Bi1 F4 Rb1 (P4/mmm, tetragonal); r2SCAN; largest principal effective mass of holes 12.46 m₀; splitting between the top two valence bands at the VBM 1.05 eV; closest approach in energy of the next band to the lowest conduction band in the vicinity of the CBM 3.37 eV; closest approach in energy of the top valence band to the next lower band around the VBM 0.97 eV; mean effective mass m* of the heavier charge carrier 4.84 m₀; ratio of the larger to the smaller of the average electron and hole effective masses 8.98
I2 Pb2 S3 Sn2 (P-3m1, trigonal); r²SCAN+rVV10; largest principal effective mass of holes 0.31 m₀; splitting between the top two valence bands at the VBM 0.81 eV; closest approach in energy of the next band to the lowest conduction band in the vicinity of the CBM 0.78 eV; closest approach in energy of the top valence band to the next lower band around the VBM 0.59 eV; mean valence-band hole mass parallel to the layers 0.16 m₀